Relaxed structures from a DFT study of CH on Se's site in free-standing monolayer 1T-HfSe2

They can include metastable forms and reference structures, such as a clean host or a free molecule. Learned potentials proposed many of the starting structures, and made any amorphous part.

A slab (CHHf36Se71, charge +2, net moment 1 μB), relaxed in r2SCAN+rVV10:
109
Lattice="22.5286 0 0 -11.2643 19.5103 0 0 0 19" pbc="T T F"
Se 1.979 0.907 7.796
Se -0.101 4.511 7.797
Se 5.674 1.052 7.932
Se 3.65 4.274 7.881
Se 18.683 4.417 7.949
Se 1.872 7.638 7.932
Se 11.291 17.222 7.948
Se 9.409 1.077 7.997
Se 13.179 1.093 8.029
Se 7.472 4.313 7.97
Se 11.25 4.326 8.017
Se 15.012 4.342 8.04
Se 5.595 7.565 7.969
Se 9.36 7.571 8.006
Se 13.115 7.581 8.028
Se 16.842 7.622 8.005
Se -1.939 7.66 7.971
Se 7.495 10.829 8.017
Se 11.246 10.817 8.027
Se 14.999 10.826 8.02
Se -3.775 10.86 8.013
Se 0.003 10.871 7.996
Se 3.761 10.86 7.997
Se 13.146 14.024 8.004
Se -5.623 14.061 8.013
Se -1.861 14.099 8.01
Se 1.902 14.111 8.016
Se 5.66 14.117 8.028
Se 9.39 14.08 8.039
Se -7.477 17.251 7.971
Se -3.725 17.327 7.995
Se 0.031 17.352 8.016
Se 3.801 17.368 8.038
Se 17.001 1.088 8.085
Se 7.566 17.429 8.084
Se 20.909 1.232 8.281
Hf 1.619 3.101 9.29
Hf 7.525 -0.001 9.55
Hf 5.54 3.23 9.468
Hf -1.959 3.576 9.494
Hf 3.692 6.433 9.468
Hf 7.458 6.472 9.53
Hf -3.822 6.624 9.545
Hf 0.004 6.571 9.453
Hf -1.871 9.8 9.549
Hf 1.885 9.768 9.55
Hf -9.316 16.139 9.545
Hf -5.59 16.24 9.549
Hf -11.024 19.276 9.494
Hf -7.449 19.478 9.452
Hf 11.271 0.009 9.575
Hf 15.032 0.024 9.59
Hf 9.352 3.245 9.557
Hf 13.127 3.263 9.59
Hf 16.887 3.286 9.616
Hf 11.227 6.491 9.576
Hf 14.982 6.512 9.597
Hf 5.61 9.726 9.557
Hf 9.359 9.727 9.575
Hf 13.115 9.739 9.594
Hf 16.874 9.787 9.586
Hf -3.735 13.017 9.573
Hf 0.02 13.026 9.567
Hf 3.767 13.007 9.575
Hf 7.513 12.987 9.589
Hf 11.253 12.969 9.597
Hf 15.037 12.97 9.586
Hf 9.413 16.232 9.615
Hf -1.85 16.264 9.567
Hf 1.905 16.274 9.578
Hf 5.66 16.256 9.59
Hf 18.773 -0.001 9.742
C -0.382 1.946 9.797
H -0.856 1.673 10.763
Se 3.556 2.161 10.946
Se 1.773 5.249 10.946
Se 7.428 2.175 11.074
Se 11.237 2.175 11.129
Se 18.851 2.286 11.13
Se 5.546 5.369 11.051
Se 9.332 5.405 11.113
Se 13.113 5.424 11.148
Se -1.862 5.534 11.122
Se 16.896 5.471 11.139
Se 3.722 8.596 11.074
Se 7.471 8.629 11.113
Se -3.753 8.711 11.135
Se 0.005 8.679 11.084
Se 11.234 8.653 11.142
Se 15.007 8.681 11.148
Se -1.858 11.941 11.13
Se 1.893 11.928 11.124
Se 5.626 11.894 11.128
Se 9.378 11.894 11.148
Se 13.145 11.906 11.148
Se 11.309 15.147 11.139
Se -7.473 15.155 11.134
Se -3.728 15.181 11.13
Se 0.027 15.189 11.132
Se 3.786 15.19 11.139
Se -9.279 18.381 11.122
Se -5.622 18.425 11.084
Se -1.864 18.436 11.124
Se 1.907 18.444 11.139
Se 9.529 18.432 11.13
Se 15.023 2.188 11.152
Se -5.617 11.931 11.151
Se 7.53 15.166 11.152
Se 5.656 18.439 11.204

A slab (CHHf36Se71, charge +1), relaxed in r2SCAN+rVV10:
109
Lattice="22.5286 0 0 -11.2643 19.5103 0 0 0 19" pbc="T T F"
Se 1.981 0.91 7.793
Se -0.097 4.509 7.792
Se 5.678 1.059 7.934
Se 3.656 4.277 7.885
Se 18.68 4.416 7.95
Se 1.88 7.638 7.932
Se 9.414 1.085 8.004
Se 13.183 1.1 8.036
Se 7.478 4.319 7.983
Se 11.254 4.333 8.033
Se 5.603 7.567 7.982
Se 9.367 7.575 8.025
Se 13.119 7.585 8.049
Se 16.841 7.621 8.016
Se -1.939 7.656 7.971
Se 7.503 10.831 8.033
Se 14.998 10.827 8.035
Se -3.777 10.859 8.015
Se 0.009 10.871 7.992
Se 3.77 10.861 8.003
Se 13.143 14.027 8.019
Se -5.626 14.061 8.016
Se -1.859 14.101 8.006
Se 1.908 14.112 8.016
Se 5.668 14.118 8.036
Se 11.29 17.222 7.954
Se -7.48 17.253 7.975
Se -3.723 17.333 7.994
Se 0.034 17.357 8.016
Se 3.806 17.371 8.041
Se 17.006 1.093 8.092
Se 15.014 4.347 8.054
Se 11.251 10.821 8.05
Se 9.396 14.081 8.056
Se 7.574 17.432 8.093
Se 20.908 1.23 8.283
Hf 1.624 3.104 9.286
Hf 0.01 6.577 9.445
Hf -7.441 19.481 9.448
Hf 5.543 3.233 9.476
Hf -1.958 3.578 9.485
Hf 3.696 6.435 9.475
Hf 7.46 6.474 9.545
Hf -3.819 6.626 9.549
Hf -1.866 9.804 9.54
Hf 1.888 9.772 9.548
Hf -5.585 16.243 9.543
Hf -11.021 19.279 9.489
Hf 7.53 0 9.55
Hf 11.273 0.01 9.578
Hf 15.031 0.025 9.592
Hf 9.352 3.247 9.569
Hf 13.126 3.265 9.602
Hf 16.885 3.286 9.626
Hf 11.227 6.493 9.595
Hf 14.981 6.513 9.617
Hf 5.612 9.727 9.569
Hf 9.36 9.727 9.595
Hf 13.115 9.74 9.617
Hf -5.652 9.79 9.594
Hf -7.489 12.972 9.596
Hf -3.73 13.021 9.566
Hf 0.022 13.029 9.562
Hf 3.768 13.009 9.577
Hf 7.514 12.987 9.603
Hf 11.254 12.97 9.619
Hf -9.313 16.141 9.553
Hf 9.412 16.233 9.628
Hf -1.847 16.265 9.563
Hf 1.906 16.275 9.575
Hf 5.661 16.255 9.592
Hf 18.771 -0.001 9.753
C -0.38 1.948 9.791
H -0.85 1.669 10.758
Se 3.553 2.159 10.945
Se 1.769 5.249 10.943
Se 7.427 2.172 11.078
Se 11.238 2.172 11.136
Se 18.859 2.289 11.131
Se 5.544 5.368 11.059
Se 9.333 5.404 11.127
Se -1.852 5.528 11.118
Se 16.905 5.47 11.146
Se 3.717 8.597 11.077
Se 7.47 8.631 11.126
Se -3.743 8.71 11.135
Se 0.005 8.678 11.077
Se -1.856 11.94 11.122
Se 1.892 11.929 11.121
Se 5.623 11.897 11.135
Se -7.469 15.164 11.138
Se -3.727 15.182 11.124
Se 0.027 15.189 11.126
Se 3.785 15.192 11.138
Se 11.312 15.156 11.15
Se -9.279 18.394 11.123
Se -5.623 18.426 11.08
Se -1.864 18.435 11.122
Se 1.908 18.443 11.138
Se 9.533 18.439 11.135
Se 15.027 2.186 11.159
Se 13.117 5.422 11.164
Se 11.236 8.654 11.161
Se 15.016 8.684 11.161
Se -5.61 11.935 11.154
Se 9.377 11.899 11.165
Se 13.152 11.912 11.163
Se 7.529 15.171 11.16
Se 5.656 18.44 11.208

A slab (CHHf36Se71, charge +1), relaxed in r2SCAN+rVV10:
109
Lattice="22.5286 0 0 -11.2643 19.5103 0 0 0 19" pbc="T T F"
Se 1.912 1.061 7.686
Se 20.612 1.06 7.685
Se 18.792 4.322 7.749
Se -0.002 4.377 7.684
Se 5.636 1.078 7.767
Se 9.384 1.077 7.788
Se 13.138 1.077 7.787
Se 16.886 1.077 7.764
Se 3.73 4.322 7.752
Se 7.504 4.332 7.773
Se 11.261 4.329 7.782
Se 15.018 4.331 7.771
Se -1.88 7.594 7.765
Se 1.875 7.595 7.766
Se 5.626 7.586 7.774
Se 9.383 7.586 7.776
Se 13.139 7.586 7.775
Se 16.897 7.586 7.771
Se -3.754 10.841 7.788
Se -0.003 10.841 7.793
Se 3.749 10.841 7.79
Se 7.502 10.841 7.786
Se 11.261 10.84 7.778
Se 15.021 10.841 7.784
Se -5.631 14.091 7.79
Se -1.88 14.09 7.8
Se 1.874 14.09 7.8
Se 5.625 14.09 7.791
Se 9.383 14.092 7.776
Se 13.14 14.093 7.776
Se -7.506 17.337 7.769
Se -3.756 17.339 7.794
Se -0.003 17.339 7.799
Se 3.75 17.339 7.794
Se 7.5 17.335 7.767
Se 11.262 17.364 7.754
Hf 3.726 0.014 9.31
Hf 15.029 0.007 9.349
Hf 18.797 0.013 9.306
Hf -0.003 0.182 9.349
Hf -1.722 3.159 9.346
Hf 1.717 3.159 9.35
Hf 9.369 3.249 9.34
Hf 13.152 3.249 9.339
Hf 5.574 3.253 9.304
Hf 16.948 3.253 9.301
Hf -0.002 6.472 9.306
Hf 3.728 6.453 9.304
Hf 7.493 6.494 9.325
Hf 11.262 6.498 9.331
Hf 15.03 6.494 9.323
Hf 18.796 6.452 9.302
Hf -1.881 9.738 9.349
Hf 5.622 9.742 9.343
Hf 16.901 9.742 9.34
Hf 9.381 9.755 9.333
Hf 13.142 9.755 9.332
Hf 7.513 13.018 9.344
Hf 11.261 13.021 9.329
Hf 15.01 13.018 9.344
Hf 9.414 16.303 9.307
Hf 13.108 16.304 9.308
Hf 7.494 0.007 9.35
Hf 11.261 0.003 9.353
Hf 1.875 9.738 9.35
Hf -3.762 13.003 9.355
Hf -0.003 13 9.357
Hf 3.756 13.003 9.356
Hf -5.649 16.264 9.352
Hf -1.885 16.26 9.357
Hf 1.879 16.26 9.358
Hf 5.643 16.264 9.352
C -0.004 2.167 10.21
Se 3.71 2.166 10.873
Se 7.487 2.178 10.886
Se 11.262 2.174 10.899
Se 15.037 2.179 10.885
Se 18.812 2.166 10.869
Se -1.859 5.381 10.87
Se 1.853 5.383 10.872
Se 5.614 5.409 10.882
Se 9.379 5.421 10.891
Se 13.145 5.421 10.89
Se 16.909 5.409 10.879
Se -3.757 8.645 10.885
Se -0.003 8.649 10.889
Se 3.751 8.646 10.887
Se 7.507 8.662 10.893
Se 11.262 8.669 10.891
Se 15.016 8.662 10.891
Se -5.641 11.917 10.901
Se -1.883 11.914 10.909
Se 1.877 11.914 10.91
Se 5.635 11.917 10.903
Se 9.39 11.924 10.895
Se 13.133 11.923 10.894
Se -7.533 15.185 10.889
Se -3.765 15.174 10.91
Se -0.003 15.173 10.914
Se 3.759 15.175 10.911
Se 7.527 15.185 10.889
Se 11.261 15.191 10.885
Se -5.652 18.436 10.891
Se -1.884 18.431 10.909
Se 1.879 18.431 10.909
Se 5.647 18.436 10.89
Se -9.411 18.463 10.874
Se 9.403 18.462 10.873
H -0.01 2.169 11.316

A slab (CHHf36Se71, net moment 1 μB), relaxed in r2SCAN+rVV10:
109
Lattice="22.5286 0 0 -11.2643 19.5103 0 0 0 19" pbc="T T F"
Se 1.907 1.053 7.686
Se 20.602 1.055 7.69
Se -0.011 4.375 7.686
Se 5.633 1.073 7.772
Se 9.38 1.074 7.8
Se 13.132 1.075 7.802
Se 16.878 1.073 7.778
Se 3.729 4.32 7.753
Se 7.502 4.328 7.783
Se 11.256 4.326 7.799
Se 15.009 4.329 7.787
Se 18.782 4.319 7.757
Se -1.888 7.592 7.774
Se 1.868 7.592 7.772
Se 5.623 7.583 7.783
Se 9.379 7.582 7.791
Se 13.133 7.582 7.793
Se 16.887 7.584 7.787
Se -3.762 10.836 7.801
Se -0.01 10.836 7.803
Se 3.744 10.837 7.799
Se 7.497 10.836 7.798
Se 11.256 10.833 7.793
Se 15.014 10.836 7.8
Se -5.638 14.085 7.801
Se -1.886 14.085 7.81
Se 1.868 14.086 7.81
Se 5.62 14.086 7.801
Se 9.377 14.085 7.786
Se 13.135 14.084 7.787
Se -7.51 17.329 7.774
Se -3.761 17.335 7.804
Se -0.009 17.336 7.81
Se 3.744 17.336 7.806
Se 7.492 17.331 7.777
Se 11.255 17.357 7.757
Hf 3.719 0.01 9.31
Hf 18.792 0.01 9.315
Hf 1.707 3.153 9.344
Hf 5.566 3.249 9.306
Hf 16.943 3.25 9.31
Hf 3.72 6.446 9.306
Hf 18.79 6.447 9.309
Hf -0.009 6.466 9.31
Hf 7.486 6.489 9.336
Hf 11.255 6.493 9.347
Hf 15.024 6.489 9.34
Hf 9.374 9.751 9.347
Hf 13.136 9.751 9.348
Hf 11.255 13.017 9.339
Hf 9.41 16.299 9.31
Hf 13.101 16.3 9.309
Hf 7.487 0.003 9.358
Hf 11.255 -0.001 9.365
Hf 15.024 0.003 9.363
Hf -0.009 0.179 9.351
Hf -1.726 3.153 9.351
Hf 9.363 3.245 9.352
Hf 13.147 3.245 9.355
Hf -1.887 9.733 9.359
Hf 1.869 9.733 9.357
Hf 5.614 9.737 9.352
Hf 16.896 9.737 9.355
Hf -3.768 12.998 9.365
Hf -0.009 12.995 9.365
Hf 3.75 12.999 9.364
Hf 7.507 13.014 9.354
Hf 15.004 13.014 9.355
Hf -5.656 16.26 9.36
Hf -1.891 16.256 9.365
Hf 1.874 16.256 9.367
Hf 5.638 16.26 9.362
C -0.007 2.163 10.209
Se 3.7 2.162 10.871
Se 7.476 2.174 10.892
Se 11.254 2.169 10.911
Se 15.033 2.175 10.896
Se 18.809 2.163 10.877
Se -1.863 5.376 10.874
Se 1.846 5.374 10.871
Se 5.605 5.403 10.885
Se 9.37 5.417 10.903
Se 13.138 5.417 10.906
Se 16.905 5.404 10.89
Se -3.762 8.64 10.895
Se -0.008 8.643 10.895
Se 3.744 8.639 10.892
Se 7.499 8.658 10.903
Se 11.254 8.665 10.905
Se 15.011 8.659 10.906
Se -5.647 11.914 10.912
Se -1.888 11.91 10.918
Se 1.87 11.91 10.916
Se 5.629 11.913 10.91
Se 9.383 11.921 10.905
Se 13.127 11.921 10.906
Se -7.54 15.183 10.895
Se -3.771 15.171 10.918
Se -0.009 15.168 10.92
Se 3.752 15.169 10.918
Se 7.523 15.182 10.896
Se 11.256 15.189 10.89
Se -5.66 18.432 10.895
Se -1.892 18.426 10.917
Se 1.872 18.425 10.919
Se 5.643 18.431 10.9
Se -9.416 18.459 10.874
Se 9.402 18.458 10.877
H -0.002 2.167 11.314

A slab (CHHf36Se71, charge +1), relaxed in HSE06:
109
Lattice="22.623 0 0 -11.3115 19.5921 0 0 0 19" pbc="T T F"
Se 1.994 0.913 7.791
Se -0.098 4.533 7.794
Se 5.705 1.064 7.936
Se 3.67 4.295 7.887
Se 1.887 7.672 7.937
Se 9.455 1.09 8.009
Se 13.238 1.106 8.04
Se 7.51 4.337 7.985
Se 11.302 4.352 8.038
Se 18.76 4.44 7.955
Se 5.626 7.599 7.984
Se 9.408 7.608 8.028
Se -1.946 7.691 7.979
Se 16.912 7.654 8.023
Se -3.791 10.905 8.023
Se 0.009 10.918 8
Se 3.786 10.907 8.008
Se 7.535 10.877 8.035
Se 15.063 10.872 8.04
Se -5.647 14.12 8.021
Se 13.201 14.084 8.019
Se -1.865 14.161 8.014
Se 1.916 14.172 8.022
Se 5.692 14.177 8.037
Se -7.508 17.327 7.975
Se 11.34 17.294 7.95
Se -3.735 17.406 7.999
Se 0.035 17.431 8.022
Se 3.822 17.445 8.044
Se 17.077 1.1 8.095
Se 15.079 4.368 8.06
Se 13.176 7.617 8.055
Se 11.3 10.866 8.053
Se 9.437 14.14 8.056
Se 7.605 17.506 8.093
Se 21.011 1.246 8.277
Hf 1.623 3.114 9.281
Hf 5.564 3.247 9.477
Hf -1.964 3.596 9.488
Hf 3.71 6.46 9.477
Hf 7.491 6.501 9.547
Hf 0.012 6.608 9.456
Hf -1.874 9.846 9.549
Hf -5.606 16.312 9.547
Hf -11.063 19.36 9.483
Hf -7.468 19.563 9.452
Hf 7.564 0.001 9.556
Hf 11.321 0.011 9.585
Hf 15.094 0.027 9.595
Hf 9.391 3.262 9.574
Hf 13.181 3.28 9.609
Hf 16.956 3.302 9.63
Hf 11.274 6.521 9.6
Hf 15.044 6.542 9.625
Hf -3.836 6.657 9.556
Hf -5.675 9.833 9.602
Hf 1.898 9.814 9.556
Hf 5.636 9.767 9.573
Hf 9.399 9.768 9.598
Hf 13.17 9.781 9.623
Hf -7.518 13.027 9.6
Hf 7.547 13.041 9.604
Hf 11.302 13.024 9.62
Hf -3.744 13.077 9.574
Hf 0.024 13.085 9.57
Hf 3.785 13.064 9.583
Hf -9.35 16.207 9.551
Hf -1.853 16.335 9.57
Hf 1.916 16.344 9.582
Hf 5.685 16.324 9.593
Hf 9.453 16.301 9.625
Hf 18.851 0 9.751
C -0.392 1.95 9.774
H -0.859 1.672 10.741
Se 3.564 2.168 10.944
Se 1.776 5.266 10.945
Se 7.457 2.183 11.083
Se 11.286 2.183 11.142
Se 18.943 2.297 11.132
Se 5.567 5.391 11.062
Se 9.371 5.428 11.132
Se -1.86 5.552 11.125
Se 3.735 8.632 11.082
Se -3.758 8.748 11.145
Se 0.007 8.716 11.087
Se 7.502 8.667 11.131
Se 5.65 11.948 11.14
Se -1.863 11.992 11.133
Se 1.902 11.98 11.13
Se -7.501 15.229 11.142
Se -3.743 15.248 11.132
Se 11.36 15.222 11.15
Se 0.029 15.255 11.135
Se 3.805 15.258 11.143
Se -9.318 18.47 11.121
Se -5.646 18.504 11.086
Se -1.871 18.513 11.13
Se 1.919 18.522 11.144
Se 9.577 18.521 11.13
Se 15.091 2.195 11.165
Se 13.171 5.446 11.171
Se 16.977 5.493 11.155
Se 11.283 8.692 11.167
Se 15.079 8.722 11.17
Se -5.634 11.987 11.163
Se 9.417 11.951 11.168
Se 13.207 11.965 11.168
Se 7.563 15.237 11.161
Se 5.683 18.519 11.209

A slab (CHHf36Se71, net moment 1 μB), relaxed in HSE06:
109
Lattice="22.623 0 0 -11.3115 19.5921 0 0 0 19" pbc="T T F"
Se 1.925 1.066 7.687
Se 20.698 1.066 7.687
Se 0.001 4.404 7.696
Se 5.664 1.082 7.771
Se 9.428 1.08 7.794
Se 13.195 1.08 7.794
Se 16.958 1.08 7.769
Se 3.75 4.341 7.759
Se 7.54 4.349 7.778
Se 11.311 4.345 7.786
Se 15.082 4.348 7.775
Se 18.875 4.34 7.756
Se -1.882 7.632 7.784
Se 1.884 7.632 7.786
Se 5.651 7.619 7.784
Se 9.424 7.617 7.779
Se 13.198 7.617 7.777
Se 16.973 7.62 7.78
Se -3.763 10.887 7.808
Se 0.001 10.887 7.822
Se 3.764 10.886 7.811
Se 7.532 10.885 7.794
Se 11.311 10.882 7.779
Se 15.09 10.885 7.791
Se -5.648 14.148 7.802
Se -1.882 14.146 7.821
Se 1.883 14.146 7.822
Se 5.647 14.147 7.803
Se 9.423 14.147 7.777
Se 13.201 14.148 7.778
Se -7.531 17.408 7.771
Se -3.766 17.409 7.804
Se 0 17.409 7.814
Se 3.766 17.409 7.805
Se 7.53 17.407 7.77
Se 11.313 17.43 7.75
Hf 3.743 0.013 9.31
Hf 18.881 0.014 9.311
Hf -0.001 0.195 9.346
Hf 5.598 3.269 9.307
Hf 9.412 3.264 9.344
Hf 13.212 3.263 9.344
Hf 17.026 3.268 9.303
Hf 0 6.499 9.324
Hf 3.745 6.479 9.313
Hf 7.526 6.522 9.329
Hf 11.311 6.526 9.332
Hf 15.097 6.521 9.325
Hf 18.878 6.478 9.309
Hf 9.421 9.797 9.335
Hf 13.201 9.796 9.334
Hf -7.548 13.073 9.349
Hf 11.312 13.075 9.328
Hf 9.461 16.376 9.302
Hf 13.163 16.373 9.309
Hf 7.527 0.009 9.355
Hf 11.312 0.004 9.363
Hf 15.096 0.008 9.355
Hf -1.721 3.174 9.356
Hf 1.722 3.175 9.356
Hf -5.647 9.783 9.352
Hf -1.886 9.78 9.376
Hf 1.886 9.779 9.379
Hf 5.647 9.784 9.356
Hf -3.775 13.058 9.374
Hf 0 13.055 9.383
Hf 3.775 13.058 9.376
Hf 7.549 13.076 9.35
Hf -5.671 16.334 9.359
Hf -1.89 16.329 9.374
Hf 1.891 16.33 9.374
Hf 5.671 16.333 9.361
C 0 2.176 10.208
Se 3.731 2.176 10.878
Se 7.519 2.191 10.89
Se 11.312 2.188 10.904
Se 15.104 2.192 10.888
Se 18.892 2.176 10.876
Se -1.867 5.406 10.884
Se 1.866 5.405 10.885
Se 5.642 5.433 10.888
Se 9.422 5.447 10.894
Se 13.203 5.448 10.892
Se 16.981 5.433 10.883
Se -3.775 8.679 10.901
Se -0.001 8.687 10.914
Se 3.775 8.679 10.905
Se 7.545 8.7 10.9
Se 11.312 8.707 10.891
Se 15.079 8.699 10.896
Se -5.666 11.968 10.913
Se -1.891 11.969 10.934
Se 1.89 11.969 10.936
Se 5.666 11.969 10.916
Se 9.434 11.976 10.897
Se 13.189 11.975 10.896
Se -3.78 15.243 10.924
Se -0.001 15.244 10.933
Se 3.78 15.244 10.926
Se -7.564 15.251 10.892
Se 7.565 15.253 10.892
Se 11.31 15.257 10.883
Se -9.447 18.541 10.872
Se -5.675 18.517 10.896
Se -1.891 18.514 10.919
Se 1.89 18.515 10.92
Se 5.674 18.517 10.896
Se 9.447 18.541 10.871
H 0.006 2.177 11.313

A slab (CHHf36Se71, charge -1), relaxed in r2SCAN+rVV10:
109
Lattice="22.5286 0 0 -11.2643 19.5103 0 0 0 19" pbc="T T F"
Se 1.919 1.059 7.688
Se 20.611 1.06 7.689
Se 0 4.386 7.688
Se 5.646 1.077 7.783
Se 9.39 1.079 7.818
Se 13.139 1.079 7.818
Se 16.884 1.077 7.784
Se 3.739 4.327 7.756
Se 7.514 4.334 7.795
Se 11.265 4.331 7.813
Se 15.015 4.334 7.797
Se 18.789 4.327 7.758
Se -1.878 7.602 7.784
Se 1.877 7.603 7.783
Se 5.633 7.591 7.794
Se 9.388 7.587 7.803
Se 13.141 7.587 7.804
Se 16.895 7.591 7.796
Se -3.752 10.844 7.817
Se 0 10.845 7.822
Se 3.752 10.844 7.815
Se 7.506 10.841 7.81
Se 11.265 10.838 7.802
Se 15.024 10.841 7.812
Se -5.626 14.091 7.817
Se -1.876 14.092 7.831
Se 1.876 14.092 7.83
Se 5.626 14.091 7.815
Se 9.384 14.088 7.793
Se 13.146 14.088 7.794
Se -7.496 17.335 7.783
Se -3.75 17.34 7.823
Se 0 17.342 7.831
Se 3.75 17.341 7.822
Se 7.497 17.336 7.782
Se 11.265 17.358 7.756
Hf 3.726 0.016 9.315
Hf 18.803 0.018 9.315
Hf 0.001 0.189 9.349
Hf -1.715 3.16 9.348
Hf 1.714 3.159 9.348
Hf 5.573 3.255 9.31
Hf 16.954 3.257 9.312
Hf 0.001 6.473 9.315
Hf 3.732 6.452 9.309
Hf 7.496 6.495 9.347
Hf 15.033 6.496 9.349
Hf 18.799 6.452 9.312
Hf 11.264 13.023 9.345
Hf 9.42 16.308 9.309
Hf 13.108 16.306 9.309
Hf 7.496 0.009 9.375
Hf 11.265 0.005 9.384
Hf 15.034 0.009 9.375
Hf 9.371 3.25 9.367
Hf 13.156 3.25 9.368
Hf 11.265 6.499 9.359
Hf -5.623 9.744 9.366
Hf -1.878 9.739 9.375
Hf 1.879 9.739 9.373
Hf 5.624 9.744 9.364
Hf 9.383 9.757 9.357
Hf 13.146 9.758 9.358
Hf -7.515 13.021 9.365
Hf -3.759 13.005 9.383
Hf 0 13.001 9.385
Hf 3.759 13.005 9.381
Hf 7.516 13.022 9.363
Hf -5.648 16.266 9.375
Hf -1.883 16.262 9.386
Hf 1.883 16.262 9.386
Hf 5.648 16.267 9.373
C 0 2.168 10.207
Se 3.707 2.17 10.875
Se 7.482 2.183 10.903
Se 11.264 2.177 10.926
Se 15.047 2.183 10.904
Se 18.822 2.169 10.876
Se -1.854 5.377 10.876
Se 1.856 5.377 10.875
Se 5.611 5.408 10.891
Se 9.379 5.424 10.915
Se 13.149 5.424 10.916
Se 16.917 5.408 10.894
Se -3.753 8.641 10.904
Se 0.001 8.645 10.906
Se 3.754 8.64 10.901
Se 7.509 8.663 10.913
Se 11.264 8.672 10.914
Se 15.02 8.663 10.915
Se -5.64 11.919 10.924
Se -1.88 11.914 10.934
Se 1.881 11.914 10.933
Se 5.641 11.918 10.922
Se 9.394 11.928 10.912
Se 13.134 11.928 10.913
Se -7.536 15.19 10.903
Se -3.764 15.177 10.935
Se 0.001 15.175 10.939
Se 3.765 15.176 10.933
Se 7.536 15.19 10.901
Se 11.265 15.198 10.891
Se -5.655 18.44 10.906
Se -1.884 18.433 10.935
Se 1.884 18.433 10.935
Se 5.656 18.44 10.906
Se -9.412 18.467 10.875
Se 9.412 18.466 10.875
H -0.002 2.177 11.312

A slab (CHHf36Se71, charge -1), relaxed in HSE06:
109
Lattice="22.623 0 0 -11.3115 19.5921 0 0 0 19" pbc="T T F"
Se 1.928 1.064 7.692
Se 20.695 1.064 7.692
Se 0.001 4.406 7.691
Se 5.669 1.081 7.785
Se 9.429 1.084 7.818
Se 13.193 1.084 7.819
Se 16.954 1.082 7.786
Se 3.756 4.345 7.759
Se 11.312 4.349 7.816
Se 18.867 4.345 7.761
Se 7.546 4.352 7.797
Se 15.078 4.353 7.799
Se -1.886 7.634 7.787
Se 1.885 7.635 7.785
Se 5.658 7.624 7.796
Se 9.428 7.62 7.807
Se 13.196 7.619 7.808
Se 16.966 7.623 7.799
Se -3.768 10.889 7.82
Se 0 10.89 7.824
Se 3.768 10.89 7.818
Se 7.538 10.886 7.815
Se 11.312 10.882 7.807
Se 15.087 10.886 7.817
Se -5.65 14.149 7.82
Se -1.885 14.15 7.833
Se 5.65 14.149 7.818
Se 9.423 14.145 7.796
Se 13.201 14.145 7.797
Se 1.884 14.15 7.832
Se -7.527 17.408 7.785
Se -3.766 17.412 7.823
Se 0 17.414 7.832
Se 3.766 17.413 7.823
Se 7.528 17.408 7.784
Se 11.312 17.431 7.759
Hf 3.742 0.016 9.32
Hf 18.881 0.017 9.32
Hf 5.595 3.269 9.312
Hf 17.025 3.27 9.315
Hf 0.002 6.5 9.32
Hf 3.747 6.478 9.311
Hf 7.528 6.522 9.35
Hf 18.878 6.478 9.315
Hf 11.311 13.078 9.35
Hf 9.46 16.377 9.311
Hf 13.161 16.375 9.311
Hf 7.527 0.009 9.376
Hf 11.312 0.005 9.385
Hf 15.096 0.009 9.377
Hf 0 0.196 9.353
Hf -1.722 3.172 9.352
Hf 1.72 3.172 9.351
Hf 9.41 3.263 9.369
Hf 13.211 3.263 9.37
Hf 11.312 6.526 9.363
Hf 15.096 6.523 9.352
Hf -5.647 9.784 9.371
Hf -1.886 9.779 9.378
Hf 1.887 9.78 9.377
Hf 5.648 9.785 9.369
Hf 9.422 9.798 9.363
Hf 13.201 9.799 9.364
Hf -7.547 13.076 9.371
Hf -3.775 13.059 9.386
Hf 0 13.055 9.388
Hf 3.775 13.059 9.385
Hf 7.548 13.076 9.369
Hf -5.672 16.334 9.377
Hf -1.891 16.33 9.388
Hf 1.891 16.33 9.388
Hf 5.671 16.334 9.376
C -0.001 2.18 10.205
Se 3.725 2.178 10.88
Se 7.513 2.191 10.906
Se 11.311 2.185 10.929
Se 15.109 2.191 10.908
Se 18.899 2.177 10.881
Se -1.862 5.403 10.881
Se 1.865 5.404 10.88
Se 5.635 5.431 10.895
Se 9.418 5.446 10.919
Se 13.204 5.446 10.92
Se 16.988 5.43 10.898
Se -3.769 8.677 10.909
Se 0.001 8.682 10.911
Se 3.77 8.676 10.906
Se 7.541 8.699 10.919
Se 11.311 8.707 10.92
Se 15.083 8.699 10.921
Se -5.663 11.969 10.93
Se -1.888 11.965 10.939
Se 1.888 11.965 10.938
Se 5.664 11.968 10.928
Se 9.434 11.978 10.919
Se 13.189 11.978 10.92
Se -3.779 15.24 10.938
Se 0 15.238 10.942
Se 3.78 15.24 10.937
Se -7.567 15.255 10.907
Se 7.567 15.255 10.906
Se 11.312 15.262 10.895
Se -9.45 18.542 10.879
Se -5.678 18.517 10.91
Se -1.891 18.51 10.938
Se 1.891 18.51 10.938
Se 5.677 18.516 10.91
Se 9.45 18.541 10.88
H -0.001 2.205 11.309
